Crystal; Symmetry; Method; Volume [Å³/atom]
Na4Np3VS8; R-3m; r2SCAN; 22.5